Calculated properties

gaseous Re(O)H, name: hydridooxorhenium
functional: r2SCAN-D4//ωB97X-D3(BJ)
remark: not checked against measurements
anion vertical detachment energy: 1.51 eV

gaseous FeF, name: iron monofluoride
functional: CCSD(T)//ωB97X-D3(BJ)
remark: not checked against measurements
anion vertical detachment energy: 1.48 eV

gaseous HfEt(NMe2), name: (dimethylamido)(ethyl)hafnium
functional: B2GP-PLYP-D3(BJ)//ωB97X-D3(BJ)
remark: not checked against measurements; more diffuse functions might bind the anion more
anion vertical detachment energy: 0.17 eV

gaseous GaH3(SMe2), name: (dimethyl sulfide)trihydridogallium
functional: PBE0-D3(BJ)//ωB97X-D3(BJ)
remark: not checked against measurements; the ion is at best metastable
anion vertical detachment energy (the anion is in loosely held pieces): 1.20 eV

gaseous ZrH, name: zirconium monohydride
functional: ωB97M-V//ωB97X-D3(BJ)
remark: not checked against measurements
anion vertical detachment energy: 0.77 eV

gaseous Mo(CO)(PH3), name: carbonyl(phosphine)molybdenum
functional: ωB97M-V//ωB97X-D3(BJ)
remark: not checked against measurements
anion vertical detachment energy (the anion is rearranged): 2.01 eV

gaseous RuMeF3, name: trifluoro(methyl)ruthenium
functional: B2GP-PLYP-D3(BJ)//ωB97X-D3(BJ)
remark: not checked against measurements
anion vertical detachment energy: 3.91 eV

gaseous Fe(iPr-amd), name: (N,N'-diisopropylacetamidinato)iron
functional: PBE0-D3(BJ)//ωB97X-D3(BJ)
remark: not checked against measurements
anion vertical detachment energy: 0.47 eV

gaseous CoOI2, name: diiodooxocobalt
functional: r2SCAN-D4//ωB97X-D3(BJ)
remark: not checked against measurements; an electronic state is unsure; not a one-electron transition, so may not be a spectrum's first strong band; probably a little low, as the bonds to iodine come out too short
anion vertical detachment energy: 4.02 eV

gaseous ZnEt2(SMe2), name: (dimethyl sulfide)diethylzinc
functional: r2SCAN-D4//ωB97X-D3(BJ)
remark: not checked against measurements; more diffuse functions might bind the anion more; the ion is at best metastable
anion vertical detachment energy (the anion is in loosely held pieces): 0.31 eV

gaseous C2N2, name: cyanogen
functional: PBE0-D3(BJ)//ωB97X-D3(BJ)
remark: not checked against measurements
anion vertical detachment energy: 0.93 eV

gaseous W(OMe)2, name: dimethoxotungsten
functional: PBE0-D3(BJ)//ωB97X-D3(BJ)
remark: not checked against measurements; the ion is at best metastable
anion vertical detachment energy: 0.98 eV

gaseous Fe(CO)4(CNMe), name: tetracarbonyl(methyl isocyanide)iron
functional: PBE0-D3(BJ)//ωB97X-D3(BJ)
remark: not checked against measurements
anion vertical detachment energy (the anion is in loosely held pieces): 3.26 eV

gaseous AsI2, name: arsenic diiodide
functional: B2GP-PLYP-D3(BJ)//ωB97X-D3(BJ)
remark: not checked against measurements; a ground state's spin is unsure; probably a little low, as the bonds to iodine come out too short
anion vertical detachment energy: 2.01 eV

gaseous PhCN, name: benzonitrile
functional: PBE0-D3(BJ)//ωB97X-D3(BJ)
remark: not checked against measurements
anion vertical detachment energy: 0.33 eV

gaseous RhOI, name: iodooxorhodium
functional: B2GP-PLYP-D3(BJ)//ωB97X-D3(BJ)
remark: not checked against measurements; probably a little low, as the bonds to iodine come out too short
anion vertical detachment energy: 3.28 eV

gaseous LuI, name: lutetium monoiodide
functional: B2GP-PLYP-D3(BJ)//ωB97X-D3(BJ)
remark: not checked against measurements; includes a large, rough spin-orbit shift; more diffuse functions might bind the anion more; probably a little low, as the bonds to iodine come out too short
anion vertical detachment energy: 0.29 eV

gaseous C3F6, name: hexafluoropropene
functional: CCSD(T)//ωB97X-D3(BJ)
remark: not checked against measurements
anion vertical detachment energy: 1.75 eV

gaseous ZnEtF, name: ethylfluorozinc
functional: ωB97M-V//ωB97X-D3(BJ)
remark: not checked against measurements; the ion is at best metastable
anion vertical detachment energy: 0.90 eV

gaseous IrCp(CO)(PMe3), name: carbonyl(cyclopentadienyl)(trimethylphosphine)iridium
functional: PBE0-D3(BJ)//ωB97X-D3(BJ)
remark: not checked against measurements; the ion is at best metastable
anion vertical detachment energy: 0.77 eV

gaseous CNMe, name: methyl isocyanide
functional: B2GP-PLYP-D3(BJ)//ωB97X-D3(BJ)
remark: not checked against measurements; the ion is at best metastable
anion vertical detachment energy (the anion is in loosely held pieces): 4.17 eV

gaseous HfCpH, name: (cyclopentadienyl)hydridohafnium
functional: PBE0-D3(BJ)//ωB97X-D3(BJ)
remark: not checked against measurements
anion vertical detachment energy: 0.35 eV

gaseous Y(MeCp), name: (methylcyclopentadienyl)yttrium
functional: CCSD(T)//ωB97X-D3(BJ)
remark: not checked against measurements
anion vertical detachment energy: 0.35 eV

gaseous SnO2, name: tin dioxide
functional: ωB97M-V//ωB97X-D3(BJ)
remark: not checked against measurements; spin-contaminated
anion vertical detachment energy: 3.17 eV

gaseous AuMe3(PMe3), name: trimethyl(trimethylphosphine)gold
functional: B2GP-PLYP-D3(BJ)//ωB97X-D3(BJ)
remark: not checked against measurements; the ion is at best metastable
anion vertical detachment energy (the anion is in loosely held pieces): 1.76 eV

gaseous TiOI, name: iodooxotitanium
functional: ωB97M-V//ωB97X-D3(BJ)
remark: not checked against measurements; probably a little low, as the bonds to iodine come out too short
anion vertical detachment energy: 1.60 eV

gaseous ClO3F, name: fluorotrioxochlorine
functional: ωB97M-V//ωB97X-D3(BJ)
remark: not checked against measurements; spin-contaminated
anion vertical detachment energy: 4.82 eV

gaseous OsCl4, name: osmium tetrachloride
functional: CCSD(T)//ωB97X-D3(BJ)
remark: not checked against measurements
anion vertical detachment energy: 4.38 eV

gaseous Rh(OMe), name: methoxorhodium
functional: B2GP-PLYP-D3(BJ)//ωB97X-D3(BJ)
remark: not checked against measurements; a ground state's spin is unsure; not a one-electron transition, so may not be a spectrum's first strong band
anion vertical detachment energy: 1.08 eV

gaseous TiF(NH3), name: amminefluorotitanium
functional: CCSD(T)//ωB97X-D3(BJ)
remark: not checked against measurements; spin-contaminated
anion vertical detachment energy: 0.66 eV

gaseous BCl2(NMe2), name: dichloro(dimethylamino)borane
functional: B2GP-PLYP-D3(BJ)//ωB97X-D3(BJ)
remark: not checked against measurements; the ion is at best metastable
anion vertical detachment energy: 0.64 eV

gaseous Hacac, name: acetylacetone (enol)
functional: B2GP-PLYP-D3(BJ)//ωB97X-D3(BJ)
remark: not checked against measurements; more diffuse functions might bind the anion more; the ion is at best metastable
anion vertical detachment energy: -0.06 eV